First-principles data

* bismuth scandate (BiScO3) (R3c), lead atom occupying a bismuth lattice site (Pb_Bi): r2SCAN with HSE06 band edges emission width at 300 K (electron capture at charge 0) 0.58 eV
* Ba2LaTaO6 (P21/c), yttrium atom occupying a barium lattice site (Y_Ba): r2SCAN with HSE06 band edges (remark: further charges may be stable) emission width at 300 K (hole capture at charge 0) 0.65 eV
* HfI4 (C2/c), interstitial Li: r2SCAN+rVV10 with HSE06 band edges (remark: further charges may be stable) emission width at 300 K (hole capture at charge 0) 0.40 eV
* Ba2CaWO6 (I4/m), F on O's site, site 8h at 0.24 0.3 0: r2SCAN with HSE06 band edges (remark: further charges may be stable) emission width at 300 K (hole capture at charge 0) 0.67 eV